Simulation summary

1. GaGe2La2 [C2/m]: r2SCAN Bader volume averaged over La sites 24.1 Å3, Bader volume averaged over Ga sites 21.6 Å3, Bader volume averaged over Ge sites 28.3 Å3
2. InSn [Cmmm]: r2SCAN free-carrier plasma energy without interband screening 10.13 eV, minimum unscreened plasma energy over polarizations 9.78 eV, lowest plasmon excitation energy 12.11 eV, localised surface plasmon Q factor (−ε1/ε2) for 633 nm light 1.2, opaque-surface solar absorptance α_sol 14 %, luminous transmittance of a 10 nm thick film 10 %
3. AgPtTe4 [C2/m]: r2SCAN+rVV10 average Ag Bader charge 0.07 e, average Pt Bader charge -0.43 e, average Te Bader charge 0.09 e
4. AlK5O22W6 [C2]: r2SCAN shifted to the HSE06 gap threshold energy for direct absorption of 1 per micrometer 5.34 eV, calculated excess of the optical onset over the energy gap 0.17 eV, threshold energy for direct absorption of 10 per micrometer 5.61 eV, 589 nm absorption coefficient due to k-conserving transitions 0.00 per μm, maximum theoretical PV efficiency for a 0.5-micrometer-thick absorber (direct absorption only) 0.0 %
5. CuFeCm2O6 [P2_1/c]: r2SCAN+U magnitude of ms(Cu) with SOC 0.86 μ_B, magnitude of ms(Fe) with SOC 3.78 μ_B, magnitude of the Cm spin magnetic moment with spin-orbit coupling 6.19 μ_B, total spin magnetization with SOC 3.00 μB per formula unit
6. AuInTi [F-43m]: r2SCAN Eg (r2SCAN, no SOC) 0.54 eV
7. Au3Pd6Te [P2_1/m]: r2SCAN heat of formation -0.17 eV atom⁻¹
8. Rb3KHg2F9 [P-3m1]: r2SCAN plasma frequency ωp 0.59 eV, Fermi-surface rms average of vF 1.15 ×10⁵ m/s, λ × ρ0 190 ×10⁻¹⁶ Ω m², minimum plasma energy ħω_p 0.36 eV, maximum Drude plasma frequency 0.67 eV, resistivity scaling figure of merit ρλ for the best axis 157 ×10⁻¹⁶ Ω m²
9. RuIr2Te6 [C2/m]: r2SCAN EFG tensor eigenvalue Vzz for Ru -3.54 ×10²¹ V/m², asymmetry parameter of the electric field gradient at Ru 0.26, Ru quadrupolar coupling constant CQ (absolute value) 39.4 MHz, highest nuclear quadrupole resonance frequency of ruthenium 11.7 MHz
10. Cr2Si2Y [I4/mmm]: r2SCAN average Y Bader charge 1.67 e, average Cr Bader charge 0.43 e, average Si Bader charge -1.27 e
11. B2CaPt7Sr2 [R-3m]: r2SCAN density of states at the Fermi level 0.17 per eV per atom
12. C4HBr2NO2 [P21/c]: r2SCAN+rVV10 number of electrons in occupied 2p states per C atom 2.2, centroid of the occupied C 2p PDOS (E_VBM = 0) -5.82 eV, number of electrons in occupied 1s states per H atom 0.5, centroid of the occupied H 1s PDOS (E_VBM = 0) -8.49 eV, number of electrons in occupied 2p states per O atom 4.6, centroid of the occupied O 2p PDOS (E_VBM = 0) -3.75 eV